crystal & system & functional & remark & lower limit of log10 of the uptake rate on H-covered Ru over that on HfO2 (250 °C) & lower limit of log10 of the uptake rate on H-covered Ru over that on HfO2 (400 °C) & lower limit of log10 of the uptake rate on H-covered Ru over that on HfO2 (550 °C) & upper limit of log10 of the uptake rate on H-covered Ru over that on HfO2 (250 °C) & upper limit of log10 of the uptake rate on H-covered Ru over that on HfO2 (400 °C) & upper limit of log10 of the uptake rate on H-covered Ru over that on HfO2 (550 °C) \\
\hline
Ru(0001), with a full layer of H in fcc hollows versus amorphous HfO2 with 6.7 OH per nm² & initial uptake of MoO2Cl2 with no inhibitor, precursor at 10 Pa & transition-state theory on optB88-vdW//r2SCAN+rVV10 (no better than guessing on published processes) & r2SCAN+rVV10 missed its lab check on sticking probabilities; first steps on ideal surfaces, not a film's selectivity; one patch of a glass that a learned potential made; the limits are for a further step that takes 1 s or no time; this approach missed its lab check on selectivity; uptake on H-covered Ru may be too low & -16.8 & -16.8 & -16.8 & -10.6 & -9.1 & -8.0 \\